First-principles data

Q: What does OFR2 give for the neutral point defect $\mathrm{Sr_{Sn}}$ (site 3 of 3) in hexagonal Nb$_{6}$Sn$_{6}$Sr [P6/mmm] (26-atom host supercell, chemical potentials taken from the elemental phases)?
A: The formation energy E$_{f}$ is 1.09 eV.

Q: What does DFT-r2SCAN give for the neutral point defect $\mathrm{V_{Si}}$ (site 4 of 4) in monoclinic ordered Sn$_{0.125}$Si$_{0.875}$C [C2] (48-atom host supercell, chemical potentials taken from the elemental phases)?
A: The formation energy E$_{f}$ is 7.83 eV.

Task: estimate the SevenNet-l3i5 (machine-learned potential) result for the neutral point defect $\mathrm{Al_{Ni}}$ in monoclinic Al$_{9}$Ni$_{2}$ [P2$_{1}$/c] (Al-rich environment, 44 atoms per supercell).
Answer: formation energy E$_{f}$ 0.72 eV

Task: estimate the r2SCAN+D3(BJ)-ATM result for a neutral H interstitial in HfTiSi4 [Pmma] (48-atom cell, from the pure elements).
Answer: formation energy E$_{f}$ 1.11 eV

Task: estimate the DFT-PBEsol result for a neutral Al vacancy (site 1 of 2) in dhcp Al [P63/mmc] (36-atom cell, from the pure elements).
Answer: formation energy E$_{f}$ 0.78 eV

Q: What does DFT-r2SCAN give for the neutral point defect $\mathrm{V_{Al}}$ (site 4 of 4) in tetragonal AgAl$_{7}$ [P4/mmm] (Al-rich environment, 32 atoms per supercell) (remark: doubtful)?
A: The formation energy E$_{f}$ is 0.62 eV.

Task: estimate the OFR2 result for a neutral Pt-on-Co antisite in Co2PtTe4 [Fd-3m] (28-atom cell, from the pure elements) (remark: doubtful: it includes the strain energy of another functional's geometry).
Answer: formation energy E$_{f}$ -0.52 eV

Q: What does DFT-r2SCAN give for the neutral point defect $\mathrm{V_{In}}$ in rhombohedral Cu$_{9}$In$_{2}$Zr [R$\bar{3}$m] (36-atom host supercell, chemical potentials taken from the elemental phases)?
A: The formation energy E$_{f}$ is 1.53 eV.

Task: estimate the r2SCAN+SOC result for a neutral Rh vacancy (14-fold site) in TaRh2 [P63/mmc] (36-atom cell, Rh-rich) (remark: doubtful: it includes the strain energy of another functional's geometry).
Answer: formation energy E$_{f}$ 2.20 eV

Q: What does optB88-vdW give for the neutral point defect $\mathrm{H_{i}}$ in tetragonal ordered Sn$_{0.5}$Ge$_{0.5}$O [P4/nmm] (32-atom host supercell, chemical potentials taken from the elemental phases) (remark: doubtful: it includes the strain energy of another functional's geometry)?
A: The formation energy E$_{f}$ is 1.32 eV.

Q: What does DFT-PBEsol give for the neutral point defect $\mathrm{Li_{i}}$ in tetragonal H$_{4}$Na$_{2}$Ni [I4/mmm] (35-atom host supercell, chemical potentials taken from the elemental phases)?
A: The formation energy E$_{f}$ is 1.15 eV.

Q: What does rMS-RPBEl give for the neutral point defect $\mathrm{V_{Ag}}$ (site 4 of 7) in orthorhombic Ag$_{14}$GaSn [Amm2] (32-atom host supercell, chemical potentials taken from the elemental phases) (remark: doubtful: it includes the strain energy of another functional's geometry)?
A: The formation energy E$_{f}$ is 0.83 eV.

Task: estimate the DFT-r2SCAN result for the neutral point defect $\mathrm{V_{Ga}}$ (site 2 of 3) in orthorhombic As$_{2}$Ga$_{5}$InP$_{4}$ [C222] (24-atom host supercell, chemical potentials taken from the elemental phases).
Answer: formation energy E$_{f}$ 4.12 eV

Q: What does mBEEF give for the neutral point defect $\mathrm{Ta_{La}}$ in monoclinic LaO$_{6}$Sr$_{2}$Ta [P2$_{1}$/c] (40-atom host supercell, chemical potentials taken from the elemental phases) (remark: doubtful: it includes the strain energy of another functional's geometry)?
A: The formation energy E$_{f}$ is 4.66 eV.

Task: estimate the BEEF-vdW result for a neutral Ag-on-Au antisite (next to 6 Ba and 1 Pd) in Ba6PdAu2Ag [R3] (30-atom cell, from the pure elements) (remark: doubtful: it includes the strain energy of another functional's geometry).
Answer: formation energy E$_{f}$ 1.12 eV

Q: What does DFT-HSE06 give for the neutral point defect $\mathrm{V_{Mg}}$ in orthorhombic CsMgRbSn [Amm2] (32-atom host supercell, chemical potentials taken from the elemental phases)?
A: The formation energy E$_{f}$ is 1.52 eV.

Q: What does optPBE-vdW give for the neutral point defect $\mathrm{Sb_{In}}$ (site 2 of 4) in triclinic ordered InP$_{0.5}$Sb$_{0.5}$ [P1] (32-atom host supercell, chemical potentials taken from the elemental phases) (remark: doubtful: it includes the strain energy of another functional's geometry)?
A: The formation energy E$_{f}$ is 1.40 eV.

Task: estimate the PET-OMat-S (machine-learned potential) result for the neutral point defect $\mathrm{V_{Sr}}$ (site 2 of 2) in trigonal O$_{9}$ScSr$_{3}$Ta$_{2}$ [P$\bar{3}$m1] (30-atom host supercell, chemical potentials taken from the elemental phases).
Answer: formation energy E$_{f}$ 1.61 eV

Q: What does vdW-DF-cx give for the neutral point defect $\mathrm{V_{Ag}}$ in orthorhombic Ag$_{2}$Ca$_{3}$Zn [Cmmm] (24-atom host supercell, chemical potentials taken from the elemental phases) (remark: doubtful: it includes the strain energy of another functional's geometry)?
A: The formation energy E$_{f}$ is 1.06 eV.

Q: What does r2SCAN+SOC give for a neutral Zn interstitial in BaSrZn2SiSn [P3m1] (24-atom cell, from the pure elements) (remark: doubtful: it includes the strain energy of another functional's geometry)?
A: The formation energy E$_{f}$ is 0.92 eV.

Q: What does BEEF-vdW give for a neutral Sb-on-Ca antisite in Ca2Pd4InSb3 [P-4m2] (30-atom cell, from the pure elements) (remark: doubtful: it includes the strain energy of another functional's geometry)?
A: The formation energy E$_{f}$ is 2.56 eV.

Q: What does rVV10 give for the neutral point defect $\mathrm{V_{In}}$ (site 1 of 7) in trigonal GaIn$_{7}$Se$_{5}$Te$_{3}$ [P3m1] (48-atom host supercell, chemical potentials taken from the elemental phases)?
A: The formation energy E$_{f}$ is 2.56 eV.

Task: estimate the DFT-r2SCAN result for the neutral point defect $\mathrm{V_{P}}$ in tetragonal Bi$_{2}$CaP$_{2}$Pt$_{7}$ [I4/mmm] (24-atom host supercell, chemical potentials taken from the elemental phases).
Answer: formation energy E$_{f}$ 3.35 eV

Task: estimate the r2SCAN+rVV10 result for the neutral point defect $\mathrm{Ru_{Pt}}$ in rhombohedral Al$_{4}$Co$_{2}$PtRu [R$\bar{3}$m] (32-atom host supercell, chemical potentials taken from the elemental phases) (remark: doubtful).
Answer: formation energy E$_{f}$ 0.05 eV

Task: estimate the BEEF-vdW result for the neutral point defect $\mathrm{As_{i}}$ in tetragonal ordered GaAs$_{0.25}$Sb$_{0.75}$ [P$\bar{4}$m2] (32-atom host supercell, chemical potentials taken from the elemental phases) (remark: doubtful: it includes the strain energy of another functional's geometry).
Answer: formation energy E$_{f}$ 2.98 eV

Task: estimate the r2SCAN+rVV10 result for the neutral point defect $\mathrm{Mn_{Sc}}$ in tetragonal MnRuScSi$_{2}$ [I$\bar{4}$m2] (25-atom host supercell, chemical potentials taken from the elemental phases) (remark: doubtful: it includes the strain energy of another functional's geometry).
Answer: formation energy E$_{f}$ 2.55 eV

Q: What does DFT-r2SCAN give for the neutral point defect $\mathrm{H_{i}}$ in tetragonal CoMoNi$_{2}$ [I4/mmm] (36-atom host supercell, chemical potentials taken from the elemental phases)?
A: The formation energy E$_{f}$ is 0.10 eV.

Task: estimate the r2SCAN+D3(BJ) result for a neutral I vacancy (site 3 of 3) in Y2I3 [C2/m] (30-atom cell, I-rich).
Answer: formation energy E$_{f}$ 3.68 eV

Q: What does rVV10 give for a neutral S-on-Pt antisite (site 4 of 4) in Pt4SSe5Te2 [P1] (24-atom cell, from the pure elements)?
A: The formation energy E$_{f}$ is 1.84 eV.

Task: estimate the MACE-MPA-0 (machine-learned potential) result for the neutral point defect $\mathrm{Zn_{Cu}}$ (5-fold site) in monoclinic Cu$_{4}$La$_{3}$Zn$_{7}$ [C2/m] (28-atom host supercell, chemical potentials taken from the elemental phases).
Answer: formation energy E$_{f}$ -0.17 eV

Task: estimate the DFT-PBEsol result for the neutral point defect $\mathrm{Sr_{i}}$ in rhombohedral BrIN$_{2}$Sr$_{4}$ [R$\bar{3}$m] (32-atom host supercell, chemical potentials taken from the elemental phases).
Answer: formation energy E$_{f}$ 4.70 eV

Q: What does BLYP give for the neutral point defect $\mathrm{V_{Al}}$ (site 1 of 2) in triclinic Al$_{3}$Ba$_{2}$ [P$\bar{1}$] (Ba-rich environment, 30 atoms per supercell) (remark: doubtful: it includes the strain energy of another functional's geometry)?
A: The formation energy E$_{f}$ is 0.15 eV.